{"formula": "In3AlAs4", "sg": "Cc", "xc": "DFT (r2SCAN)", "energy of formation [eV/atom]": -0.44}